Computed values

formula, theory, remark, "vacancy-mediated migration barrier of substitutional Si on Mo sites along [1-12], as an Si–vacancy pair [eV]", "vacancy-mediated migration barrier of substitutional Si on Mo sites along [1-1-1], as an Si–vacancy pair [eV]", "E_m(Si_i) along [1-12], interstitial or interstitialcy [eV]", "E_m(Si_i) along [1-1-1], interstitial or interstitialcy [eV]"
Si diffusion along the Σ3 (110) twist grain boundary in bcc Mo, r2SCAN meta-GGA, this method missed its lab check, 1.39, 1.39, 1.27, 1.74